{"formula": "Gd2PdAuSe5", "sg": "P-1", "xc": "r2SCAN+rVV10", "formation energy [eV per atom]": -1.27}
{"formula": "MnCu3", "sg": "Pm-3m", "xc": "r²SCAN", "shear modulus [GPa]": 53, "Young's modulus [GPa]": 142}
{"formula": "MgAgLiSiS4", "sg": "#7", "xc": "r2SCANh", "magnetic moment [μB per atom]": 0.00}
{"formula": "WLaO3", "sg": "#62", "xc": "HSE06", "calculated band gap [eV]": 1.77}
{"formula": "Zr3O5Se", "sg": "#59", "xc": "r2SCAN+rVV10", "bulk modulus [GPa]": 100}
{"formula": "Mn2TiC", "sg": "#129", "xc": "r²SCAN", "bulk modulus [GPa]": 129}
{"formula": "Rh2ZnO5", "sg": "#9", "xc": "r²SCAN", "volume [Å³ per atom]": 10.6}
{"formula": "Ag3Co3Sb4", "sg": "#6", "case": "no spin", "xc": "r2SCAN+rVV10", "density [g/cm³]": 9.19, "cohesive energy [eV/atom]": 3.58, "states at Fermi level [per eV per atom]": 0.44}
{"formula": "Al7Mn5Ca", "sg": "#44", "xc": "r²SCAN", "largest atomic moment [μB]": 3.87, "magnetisation [T]": 0.00, "size of the spin polarisation at Fermi level [%]": 0.00, "lead of parallel spins over the best other order [meV per magnetic atom]": -33.4}
{"formula": "L12 Fe3Ge", "xc": "PBEsol", "formation energy [eV per atom]": -0.10}
{"formula": "Ti2BiO6", "sg": "#189", "xc": "r2SCAN+rVV10", "density [g/cm³]": 6.01, "energy above competing phases [meV/atom]": 277, "cohesive energy [eV/atom]": 5.66, "states at Fermi level [per eV per atom]": 0.32}
{"formula": "NiMnSc6", "sg": "#44", "xc": "r²SCAN", "energy above competing phases [meV/atom]": 29, "states at Fermi level [per eV per atom]": 0.81}